r²SCAN+rVV10 gives a short-circuited TiN(111)/Hf0.5Zr0.5O2(001)/TiN(111) capacitor with a polar Pca2_1 film and Ti-terminated electrodes (8 cation planes thick, ordered alloy, rock-salt TiN strained to fit the film, abrupt single-domain model, polarization counted from cubic fluorite, with Ti in place of all the outermost cations at its top interface, at the bottom electrode) (remark: this method missed its lab check; sensitive to spin; includes any change in the interface's bonding) an electron barrier change ΔΦ_n upon polarization switching (away from the electrode minus toward it) of 0.43 eV, a switching-induced shift of the electron injection barrier, extrapolated to a thick film (P away from minus toward the electrode) of 0.50 eV and an eff. screening length of 0.040 Å.

RPBE on r²SCAN+rVV10 geometries gives tetragonal (P4mm) KNbO3(001) sandwiched between IrO2-terminated SrIrO3(001) electrodes under short-circuit conditions (thickness 17 cation planes, terminated by KO, SrIrO3 in the cubic perovskite structure strained to match the ferroelectric, abrupt junctions, single-domain state) (remark: the same calculation in r2SCAN+rVV10 missed its lab check; sensitive to spin; a band edge may be pinned at the Fermi level; includes any change in the interface's bonding) an electron barrier change ΔΦ_n upon polarization switching (away from the electrode minus toward it) of 0.85 eV.

TASK on r²SCAN+rVV10 geometries gives the Mo/o-Hf0.5Zr0.5O2/Mo stack in short circuit ((001)-oriented Pca2_1 film, (110)-oriented metal) (8 cation planes thick, ordered alloy, bcc Mo strained to fit the film, abrupt single-domain model, polarization counted from cubic fluorite, with Al in place of all the outermost cations and 1/2 O removed for each outermost cation at its top interface, at the bottom electrode) (remark: the same calculation in r2SCAN+rVV10 missed its lab check; includes any change in the interface's bonding) an electron barrier change ΔΦ_n upon polarization switching (away from the electrode minus toward it) of 0.06 eV.

RPBE on r²SCAN+rVV10 geometries gives a short-circuited TiN(001)/BaTiO3(001)/TiN(001) heterostructure with BaTiO3 in the tetragonal P4mm phase (16 cation planes thick, ending in TiO2 below and BaO above, rock-salt TiN strained to fit the film, abrupt single-domain model, at the top electrode) (remark: the same calculation in r2SCAN+rVV10 missed its lab check; the electrode is strained by up to 6.1%; carriers spilled into the film in r2SCAN+rVV10, so barriers and fields reflect a pinned band edge, not the interface; rough, as the potential in the film isn't linear; includes any change in the interface's bonding) an electron barrier change ΔΦ_n upon polarization switching (away from the electrode minus toward it) of -0.29 eV.